Formula, Case, Method, Remark, Result
a free-standing (11-20) film of 10 cation layers cut from wurtzite (P63mc) ZnO, with 3 H2O taken up on each face per 29 Å² cell, r²SCAN+rVV10, not checked against measurements, mean bond distance from surface O to its 3 nearest-neighbor cations 1.92 Å; ⟨q_Bader⟩ of surface O_3c -1.27 e; mean OH–cation bond distance for surface OH with 1 cation neighbour 1.95 Å; average Bader charge per surface OH with 1 cation neighbor -0.66 e; ⟨dM–OH⟩ for surface μ_3-OH 2.04 Å; average Bader charge on surface OH groups coordinated to 3 metal atoms -0.65 e
"antipolar o-Hf0.5Zr0.5O2 (001) film (Pbca, freestanding, 6 cation layers thick)", "indices based on a 10.0 × 5.2 × 5.1 Å unit cell, layered Hf/Zr ordering, 5 adsorbed H2O per face, 53 Å² surface cell", r²SCAN+rVV10, not checked against measurements, mean bond distance from surface O to its 3 nearest-neighbor cations 2.10 Å; ⟨q_Bader⟩ of surface O_3c -1.32 e; mean OH–cation bond distance for surface OH with 1 cation neighbour 2.11 Å; average Bader charge per surface OH with 1 cation neighbor -0.69 e; ⟨dM–OH⟩ for surface μ_2-OH 2.15 Å; average Bader charge on surface OH groups coordinated to 2 metal atoms -0.68 e
"freestanding (100)-oriented ZrO2 thin film 6 cation layers thick, cut from the ferroelectric orthorhombic Pca2_1 phase", "polar along c, each face carrying 3 H2O per 26 Å² surface cell", r²SCAN+rVV10, not checked against measurements; some molecules are loosely bound and turn easily; sensitive to the arrangement of H, ⟨dM–O⟩ for μ_3-O at the lower-E_vac surface 2.14 Å; average Bader charge of 3-fold cation-coordinated oxygen at the lower-vacuum-level surface -1.34 e; mean bond distance of OH attached to 1 cation on the side with the lower vacuum level 2.13 Å; mean Bader charge on OH coordinated to 1 cation on the lower-vacuum-level side -0.68 e; average bond length of OH bonded to 2 cations on the surface with the lower vacuum level 2.16 Å; atoms-in-molecules (AIM) charge averaged over OH species bonded to 2 cations on the face with the lower-lying vacuum level -0.68 e
a free-standing (100) film of 6 cation layers cut from rutile (P42/mnm) SnO2, "2×1 cell, with 2 × (O replaced by NH) on each face per 30 Å² cell", r²SCAN+rVV10, not checked against measurements; sensitive to the arrangement of H, ⟨dM–O⟩ for μ_3-O at the lower-E_vac surface 2.06 Å; average Bader charge of 3-fold cation-coordinated oxygen at the lower-vacuum-level surface -1.30 e
freestanding (112)-oriented tetragonal HfO2 (P42/nmc) thin film with a thickness of 12 cation layers, "hkl relative to a 3.6 Å × 3.6 Å × 5.2 Å cell, unpassivated, symmetry enforced", r²SCAN+rVV10, not checked against measurements; keeps its phase only while its symmetry is held, mean bond distance from surface O to its 3 nearest-neighbor cations 2.16 Å; ⟨q_Bader⟩ of surface O_3c -1.31 e
"β-Ga2O3(-201) slab in vacuum (6 cation layers, bulk space group C2/m)", "indexed using lattice parameters 12.2, 3.0 and 5.8 Å, 2×1 simulation cell, 6 H2O per 45 Å² added to each of the two surfaces", r²SCAN+rVV10, not checked against measurements, mean bond distance from surface O to its 3 nearest-neighbor cations 1.89 Å; ⟨q_Bader⟩ of surface O_3c -1.30 e; mean OH–cation bond distance for surface OH with 1 cation neighbour 1.84 Å; average Bader charge per surface OH with 1 cation neighbor -0.66 e; ⟨dM–OH⟩ for surface μ_3-OH 2.03 Å; average Bader charge on surface OH groups coordinated to 3 metal atoms -0.65 e
a free-standing (001) film of 6 cation layers cut from anatase (I41/amd) TiO2, "2×2 cell, with 1 × (O replaced by 2 Cl) on each face per 57 Å² cell", r²SCAN+rVV10, not checked against measurements, mean bond distance from surface O to its 3 nearest-neighbor cations 1.95 Å; ⟨q_Bader⟩ of surface O_3c -1.19 e
"isolated slab of 8 cation layers cleaved from bulk α-Al2O3 (corundum, R-3c) along the (01-12) plane", "4.8 × 4.8 × 13.0 Å cell setting, -2% equibiaxial strain, adsorbate-free", r²SCAN+rVV10, not checked against measurements, mean bond distance from surface O to its 3 nearest-neighbor cations 1.84 Å; ⟨q_Bader⟩ of surface O_3c -1.64 e; mean bond distance from surface O to its 4 nearest-neighbor cations 1.90 Å; ⟨q_Bader⟩ of surface O_4c -1.68 e